At the GGA-PBEsol level, Hf4NiGa in I422 shows a Hill-averaged shear modulus G$_{H}$ of 28.94 GPa, a Hill-averaged Young's modulus of 80.96 GPa, an elastic constant C$_{11}$ of 187.0 GPa, an elastic constant C$_{12}$ of 113.3 GPa, an elastic constant C$_{13}$ of 114.2 GPa and an elastic constant C$_{33}$ of 149.0 GPa.